crystal & symmetry & theory & remark & result \\
\hline
cubic ZrSn₃C₄ & P-43m, #215 & r2SCAN & - & minimum optical phonon frequency ω_min at the Γ point (imaginary modes negative) 131.4 cm-1; average electronic part of the relative permittivity 10.14 \\
monoclinic Li₆S₂HCl & C2, #5 & PBEsol & doubtful & hole effective mass (harmonic mean over directions) 1.698 m_0 \\